Calculated properties

At the r2SCAN+rVV10 level, the (10-12) face of CaZn₂As₂ [P-3m1] shows an E_surf of 0.8 J/m^2. At the DFT-r2SCAN level, ZrNbSb [Pnma] shows an average formation energy E_f for a vacancy set of 1.75 eV. At the r2SCAN+rVV10 level, SrBe3O4 [P-62c] shows a formation enthalpy of -3.0 eV atom⁻¹. At the DFT-r2SCAN level, HeSr₃Al₂O₆ [I4/mmm] shows a formation enthalpy of -2.9 eV atom⁻¹. At the r2SCAN+rVV10 level, xenotime yttrium(III) phosphate shows a magnetic moment of 0.0 μ_B/atom. At the the study of a defect in HSE06 (with r2SCAN's lattice and size correction) level, In on Ca's site in Ca4O(PO4)2 [P21] shows a donor level below the CBM (HSE06) of 2.62 eV, a HSE06 acceptor ionisation energy of the defect, measured from the top of the valence band of 3.68 eV and a HSE06 energy separation between the deepest defect level and the nearest band edge of 2.62 eV. According to r2SCAN, against HSE06's band edges, Co on Si's site in tetragonal SiS2 [I-42d] has a donor ionization energy ΔED from the conduction band edge of 3.53 eV, an acceptor level above the VBM of 1.45 eV and an ionization energy of the deepest defect level, measured from the nearer band edge of 1.64 eV. According to DFT-PBEsol, LiMgCuAl [F-43m] has a compression modulus of 70 GPa. According to DFT-HSE06, Sr₁₇Cu₁₈HgP₁₈ [P-3m1] has a formation enthalpy of -0.9 eV atom⁻¹. According to a hydrogen-like model (on r2SCAN's band mass), Alᵢ in ZrSnO₄ [Cmmm] (remark: a hydrogen-like estimate) has a donor ionization energy ΔED from the conduction band edge of 0.02 eV. According to r2SCAN+rVV10, Sr₅Ga₂Bi [I4/mcm] has a crystallographic density Dx of 4.63 g/cc, an energy relative to the most stable decomposition products of -5 meV atom⁻¹, an E_coh of 2.92 eV atom⁻¹ and a density of states at the Fermi energy of 0.38 per eV per atom. According to DFT-r2SCAN, the (21-30) surface of Mo2AlGe3 [P3212] has an E_surf of 1.9 J/m^2. At the DFT-HSE06 level, Ag₂ZnSiTe₃S [Cm] shows a calculated minimum direct energy gap of 1.07 eV. According to r2SCAN+rVV10, Hf₄AlP [I422] has a formation enthalpy of -0.8 eV atom⁻¹. According to r2SCAN, against HSE06's band edges, Hᵢ in BaGa₂As₂ [P2₁/c] has a ΔE_form(H_i, q = +1) at the VBM of 0.56 eV. According to r2SCAN+rVV10, the (110) surface of CaSn4Te5 [I4/mmm] (remark: about 0.8 eV more on a face of like energy) has a semi-local DFT electron affinity (EA) of 3.58 eV and an ionization potential (semilocal DFT) of 3.98 eV.